formula; symmetry; method; result
Ba1 F8 Fe2; No. 5; r²SCAN+U and HSE06; "second-order elastic constant C44 38.2 GPa; second-order elastic constant C55 28.3 GPa; second-order elastic constant C66 32.2 GPa; second-order elastic constant C15 -15.8 GPa; second-order elastic constant C25 -12.3 GPa; second-order elastic constant C35 3.1 GPa"
Ba1 Ga1 H1 Sn1; No. 156; r2SCAN meta-GGA; "second-order elastic constant C11 107 GPa; second-order elastic constant C12 21.4 GPa; second-order elastic constant C13 20.3 GPa; second-order elastic constant C33 55.1 GPa; second-order elastic constant C44 32.6 GPa; second-order elastic constant C14 -14.2 GPa"
melilite-type Ca2ZnSi2O7; -; r2SCAN meta-GGA; "second-order elastic constant C11 160 GPa; second-order elastic constant C12 93.8 GPa; second-order elastic constant C13 57.3 GPa; second-order elastic constant C33 167 GPa; second-order elastic constant C44 28.0 GPa; second-order elastic constant C66 61.6 GPa"
ZrOS; P213; r2SCAN meta-GGA; "second-order elastic constant C11 217 GPa; second-order elastic constant C12 106 GPa; second-order elastic constant C44 60.4 GPa"
barium vanadium sulfide; No. 9; r²SCAN and HSE06; "second-order elastic constant C11 58.0 GPa; second-order elastic constant C12 28.7 GPa; second-order elastic constant C13 15.6 GPa; second-order elastic constant C22 55.8 GPa; second-order elastic constant C23 20.8 GPa; second-order elastic constant C33 97.4 GPa"
P4 Sr3; No. 43; r²SCAN+rVV10 and r²SCAN; "second-order elastic constant C11 86.4 GPa; second-order elastic constant C12 29.3 GPa; second-order elastic constant C13 24.0 GPa; second-order elastic constant C22 82.5 GPa; second-order elastic constant C23 31.3 GPa; second-order elastic constant C33 94.4 GPa"
monosodium phosphoramidate; No. 173; r2SCAN meta-GGA; "second-order elastic constant C11 103 GPa; second-order elastic constant C12 34.5 GPa; second-order elastic constant C13 26.7 GPa; second-order elastic constant C33 47.2 GPa; second-order elastic constant C44 32.0 GPa"
Al2CO; Pna21; r2SCAN meta-GGA; "second-order elastic constant C44 87.4 GPa; second-order elastic constant C55 93.7 GPa; second-order elastic constant C66 77.9 GPa"
Se5 Te1; No. 5; r²SCAN+rVV10 and r²SCAN; "second-order elastic constant C11 22.9 GPa; second-order elastic constant C12 9.4 GPa; second-order elastic constant C13 22.8 GPa; second-order elastic constant C22 25.2 GPa; second-order elastic constant C23 21.5 GPa; second-order elastic constant C33 84.4 GPa"
AuIn5Te8; C2; r²SCAN+rVV10 and r²SCAN; "second-order elastic constant C44 20.7 GPa; second-order elastic constant C55 9.1 GPa; second-order elastic constant C66 20.8 GPa; second-order elastic constant C15 0.0 GPa; second-order elastic constant C25 0.0 GPa; second-order elastic constant C35 0.1 GPa"
Hf1 O7 Si2 Sr1; No. 5; r2SCAN meta-GGA; second-order elastic constant C46 25.5 GPa
SrCaZn2F8; I-4; r2SCAN meta-GGA; "second-order elastic constant C11 115 GPa; second-order elastic constant C12 62.2 GPa; second-order elastic constant C13 48.1 GPa; second-order elastic constant C33 106 GPa; second-order elastic constant C44 22.7 GPa; second-order elastic constant C66 15.6 GPa"
B3 Ba5 C1 N1 O9; No. 20; r2SCAN meta-GGA; "second-order elastic constant C44 19.4 GPa; second-order elastic constant C55 22.0 GPa; second-order elastic constant C66 16.3 GPa"
Al10Si2O19; Pm; r2SCAN meta-GGA; second-order elastic constant C46 1.2 GPa
Cd2 Mg2 Se3 Te1; No. 5; r²SCAN+rVV10 and r²SCAN; "second-order elastic constant C44 21.9 GPa; second-order elastic constant C55 13.3 GPa; second-order elastic constant C66 22.0 GPa; second-order elastic constant C15 -6.7 GPa; second-order elastic constant C25 0.0 GPa; second-order elastic constant C35 6.3 GPa"
Zn2VIO7; Pc; r2SCAN meta-GGA; second-order elastic constant C46 -1.7 GPa